Calculated properties

## HfO2, tetragonal, S.G. P42/nmc, film constrained in plane to the (101) net of the polar phase, biaxially strained by -1%, in its own energetically favored orientation
r2SCAN meta-GGA results
remark: the same calculation in r2SCAN+rVV10 missed its lab check; functionals disagree widely
mean static k value at fixed strain: 78.0
strain-clamped static relative permittivity normal to the film, c axis at about 45° to the normal: 73.8
smallest principal component of the clamped static dielectric tensor: 16.5
intermediate principal static dielectric constant (strain-clamped): 95.9
largest principal static dielectric constant at fixed strain: 121.6